hydroxylated α-cristobalite SiO2(101) (single silanols, 4.9 OH/nm²), adsorbed product of the step O-WCl3(OH)* + H2O → O-WCl2(OH)2* + HCl (earlier: WCl5 binds at O-H and loses Cl as HCl, then H2O replaces the grafted group's Cl with OH, releasing HCl), 0.61 nm⁻² coverage by r2SCAN on r2SCAN+rVV10 geometries (remark: the product may have lower forms) → shift of the vacuum level by the adsorbate (relative to the adsorbate-free surface) 0.23 eV
hydroxylated α-Al2O3(0001) slab carrying 15.3 bridging OH groups per square nanometer of surface, adsorbed product of the step O-H* + GaEt3 → O-GaEt2* + C2H6, 0.73 nm⁻² coverage by r2SCAN on r2SCAN+rVV10 geometries (remark: the product may have lower forms) → shift of the vacuum level by the adsorbate (relative to the adsorbate-free surface) 0.31 eV
4H-SiC(0001) with each outermost Si capped by one OH, intact adsorbed AlMe3, 1.02 nm⁻² coverage by r2SCAN on r2SCAN+rVV10 geometries (remark: an idealized termination) → shift of the vacuum level by the adsorbate (relative to the adsorbate-free surface) 0.72 eV
hydroxylated monoclinic HfO2(-111), with 2.3 terminal OH and 2.3 bridging OH per nm², adsorbed product of the step O-MoCl4* + H2O → O-MoCl3(OH)* + HCl (earlier: MoCl5 binds at O-H and loses Cl as HCl), coverage 0.76 per nm² by r2SCAN on r2SCAN+rVV10 geometries (remark: the product may have lower forms) → shift of the vacuum level by the adsorbate (relative to the adsorbate-free surface) 0.36 eV